First-principles data

Ti2AlC (0001) on PbS (111) was studied in r²SCAN+rVV10 (remark: this method failed a lab check: work of separation), where its ideal work of separation (W_sep) equals 3.67 J/m^2. Mo (110) on a BaWO4 (001) substrate was studied in r²SCAN+rVV10 (remark: this method failed a lab check: a work of adhesion's change between two substrates), where its separation work equals 1.32 J/m^2, its work of adhesion (limited to the metal's work of cohesion) equals 1.32 J/m^2 and its equilibrium wetting angle θeq equals 128 degrees. Within r²SCAN+rVV10, TaON (100) on MgS (100) is found to have an ideal work of separation (W_sep) of 1.28 J/m^2, a minimum distance across the interface d_min of 1.97 angstrom and an interfacial dipole shift of 1.66 eV. Within r²SCAN+rVV10, P-3m1 SrMg2As2(0001) on Pm-3m LaAlO3(110) is found to have an ideal work of separation (W_sep) of 1.09 J/m^2, a minimum distance across the interface d_min of 1.96 angstrom and an interfacial dipole shift of 0.0219 eV. Cs2PtC2 (10-10) on InF3 (0001), fit 2 was studied in r²SCAN+rVV10, where its ideal work of separation (W_sep) equals 0.642 J/m^2, its minimum distance across the interface d_min equals 2.55 angstrom and its interfacial dipole shift equals -2.97 eV. Within r²SCAN+rVV10, Fm-3m Ir(100) on P42/mnm RuO2(110), fit 3 is found to have an ideal work of separation (W_sep) of 2.72 J/m^2, a minimum distance across the interface d_min of 1.86 angstrom and a contact potential difference V_CPD of 0.223 eV. Within r²SCAN+rVV10, Ta (111) on SrF2 (111) (remark: this method failed a lab check: work of separation) is found to have an ideal work of separation (W_sep) of 0.894 J/m^2. Within r²SCAN+rVV10, NaTmS2 (10-14) on Bi2Se3O10 (100) is found to have an ideal work of separation (W_sep) of 0.744 J/m^2, a minimum distance across the interface d_min of 2.24 angstrom and an interfacial dipole shift of -1.43 eV. I-42d CuPN2(110) on P-3m1 ZrSe2(0001) was studied in r²SCAN+rVV10, where its ideal work of separation (W_sep) equals 0.514 J/m^2, its minimum distance across the interface d_min equals 2.47 angstrom and its interfacial dipole shift equals 0.0870 eV. Within r²SCAN+rVV10, I-4 ZnAl2Se4(100) on P63mc ZnO(11-20) is found to have an ideal work of separation (W_sep) of 0.346 J/m^2, a minimum distance across the interface d_min of 2.61 angstrom and an interfacial dipole shift of -1.00 eV. Al2TiO5 (010) on tetragonal ZrO2 (101) was studied in r²SCAN+rVV10, where its ideal work of separation (W_sep) equals 1.71 J/m^2, its minimum distance across the interface d_min equals 1.82 angstrom and its interfacial dipole shift equals 0.822 eV. Within r²SCAN+rVV10, P63/mmc Mg(0001) on I41md TaAs(103) is found to have an ideal work of separation (W_sep) of 1.48 J/m^2, a minimum distance across the interface d_min of 2.54 angstrom and a contact potential difference V_CPD of -1.03 eV. Al (110) on CdSiAs2 (110), fit 2 was studied in r²SCAN+rVV10 (remark: this method failed a lab check: work of separation), where its ideal work of separation (W_sep) equals 1.07 J/m^2. I4/mmm Sr3Ti2O7(001) on P63/mmc MoS2(0001), fit 2 was studied in r²SCAN+rVV10, where its ideal work of separation (W_sep) equals 0.447 J/m^2, its minimum distance across the interface d_min equals 3.14 angstrom and its interfacial dipole shift equals -0.705 eV. Within r²SCAN+rVV10, P42/mnm IrO2(100) on P63mc AlN(11-20), fit 2 (remark: this method failed a lab check: work of separation) is found to have an ideal work of separation (W_sep) of 2.45 J/m^2. Within r²SCAN+rVV10, GaAs (110) on MgMoN2 (10-12) is found to have an ideal work of separation (W_sep) of 1.09 J/m^2, a minimum distance across the interface d_min of 1.87 angstrom and an interfacial dipole shift of 0.0671 eV. Within r²SCAN+rVV10, YB2 (10-11) on B13C2 (0001) is found to have an ideal work of separation (W_sep) of 4.53 J/m^2, a minimum distance across the interface d_min of 1.55 angstrom and a contact potential difference V_CPD of -2.08 eV. Au (111) on HfTe5 (010) was studied in r²SCAN+rVV10, where its ideal work of separation (W_sep) equals 0.651 J/m^2, its minimum distance across the interface d_min equals 2.69 angstrom and its contact potential difference V_CPD equals 0.657 eV. Within r²SCAN+rVV10, HfB2 (10-11) on Ca (110) is found to have an ideal work of separation (W_sep) of 2.11 J/m^2, a minimum distance across the interface d_min of 2.61 angstrom and a contact potential difference V_CPD of 1.46 eV. P21/m ZrS3(001) on P3121 GeO2(10-11), fit 2 was studied in r²SCAN+rVV10, where its ideal work of separation (W_sep) equals 0.310 J/m^2. P63mc ZnO(10-10) on P63mc BeO(0001)A was studied in r²SCAN+rVV10, where its ideal work of separation (W_sep) equals 1.52 J/m^2, its minimum distance across the interface d_min equals 1.63 angstrom and its interfacial dipole shift equals 0.739 eV. Si (110) on HfO2 (010) [Pbca] was studied in r²SCAN+rVV10, where its ideal work of separation (W_sep) equals 2.03 J/m^2, its minimum distance across the interface d_min equals 1.70 angstrom and its interfacial dipole shift equals 1.16 eV. Within r²SCAN+rVV10, rhombohedral Ga2O3 (01-12) on MgTiO3 (01-12), fit 2 is found to have an ideal work of separation (W_sep) of 3.14 J/m^2, a minimum distance across the interface d_min of 1.88 angstrom and an interfacial dipole shift of 0.773 eV. TaTe4 (100) on HfB2 (11-20) was studied in r²SCAN+rVV10, where its ideal work of separation (W_sep) equals 1.42 J/m^2, its minimum distance across the interface d_min equals 2.22 angstrom and its contact potential difference V_CPD equals 0.373 eV.